First-principles data

compound  system  functional  remark  change in adsorption energy from the clean surface (positive if weaker) [eV]
CH3CH2OH(ads) on Ru(0001) at a preadsorbed DMBD coverage of 1.3 nm⁻²  1.59 nm² cell, dmbd: 2,3-dimethylbutadiene  optB88-vdW//rev-vdW-DF2  the same calculation in rev-vdW-DF2 missed its lab check on clean surfaces; the clean surface's cell may differ in width  0.07